{"compound": "silver indium sulfide (AgInS₂)", "space_group": "P3m1, #156", "system": "at the lattice parameters of AgInSe₂", "method": "DFT (PBEsol)", "softest optical mode frequency at q = 0 (negative if unstable) [cm^-1]": 40.59}
{"compound": "Co-Ag-Cu compound CoAgCu₂", "space_group": "P2/m, #10", "method": "MACE-MPA-0 (machine-learned potential)", "softest optical mode frequency at q = 0 (negative if unstable) [cm^-1]": 74.44}
{"compound": "Ti-Co-Al compound TiCo₂Al₅", "space_group": "I4/mmm, #139", "method": "DFT (PBEsol)", "softest optical mode frequency at q = 0 (negative if unstable) [cm^-1]": 181.8}
{"compound": "Ca₂N₂Cl", "space_group": "C2/c, #15", "method": "PET-MAD-S 1.6 (machine-learned potential)", "softest optical mode frequency at q = 0 (negative if unstable) [cm^-1]": 102.7}
{"compound": "BaOsGeO₆", "space_group": "P312, #149", "method": "SevenNet-l3i5 (machine-learned potential)", "softest optical mode frequency at q = 0 (negative if unstable) [cm^-1]": 84.00}
{"compound": "Cu2PtAl3", "space_group": "P4/mmm", "method": "DFT (PBEsol)", "softest optical mode frequency at q = 0 (negative if unstable) [cm^-1]": 85.52}
{"compound": "Fe-Tl-Cd compound FeTl₅Cd", "space_group": "Ama2, #40", "method": "SevenNet-l3i5 (machine-learned potential)", "remark": "doubtful: it relaxed to a cell whose proportions differ from the given one's by over 8%", "softest optical mode frequency at q = 0 (negative if unstable) [cm^-1]": 12.48}
{"compound": "Y3AlTe6", "space_group": "R-3", "method": "MACE-MPA-0 (machine-learned potential)", "softest optical mode frequency at q = 0 (negative if unstable) [cm^-1]": 53.08}